Calculated properties

1. F₆RuSr (space group P1̄, no. 2): DFT-r2SCAN u<sub>rms</sub>(Sr) along a at 298 K 0.106 angstrom, RMS atomic displacement (Sr, b axis, 298 K) 0.105 angstrom, rms vibrational amplitude of strontium in the c direction at 298 K 0.115 angstrom, u<sub>rms</sub>(Ru) along a at 298 K 0.083 angstrom, RMS atomic displacement (Ru, b axis, 298 K) 0.083 angstrom, rms vibrational amplitude of ruthenium in the c direction at 298 K 0.085 angstrom
2. CdZn<sub>3</sub>Se<sub>4</sub> (space group Amm2), temp. 300 K: r2SCAN+rVV10 lattice contribution to the thermal conductivity along a within one grain of size 100 nm 4.5 W/mK, b-axis lattice thermal conductivity of a single 100 nm grain 3.5 W/mK, phonon thermal conductivity in the c direction inside one 100 nm grain 3.4 W/mK